Computed values

CdMgSn2O6 (R3) was studied in DFT (PBE), where its volume equals 13 Å³ per atom. Within vdW-DF-C09, CaCdZnS3 (calcium cadmium zinc sulfide) (P3m1) ((0001) plane strained biaxially by +1%) is found to have a volume of 25 Å³ per atom. TiCa2GeN4 (I-4) ((001) plane strained biaxially by -2%) was studied in PET-OMat-S+D3(BJ) (machine-learned potential), where its strain energy E_s equals 2.255 meV per atom and its avg. in-plane stress (+ = tension) equals -1.450 GPa. PdPtGeSi (Pm) was studied in PET-OMat-S (machine-learned potential), where its G_VRH equals 52.42 GPa and its polycrystalline Young's modulus (Hill) equals 139.8 GPa.